formula	system	theory	remark	shortest In–O bond [Å]	longest In–O bond [Å]	indium–oxygen bond distance to the adsorbate [Å]
bare bixbyite In2O3(111)	surface In atom (bonded to 5 O, and to O of the adsorbate; 1.1 Å below the adsorbate-free surface's top heavy atom) beside intact adsorbed MoO2Cl2, coverage 0.56 per nm²	r2SCAN+rVV10	at best metastable, as a reacted form is lower	2.10	2.25	2.31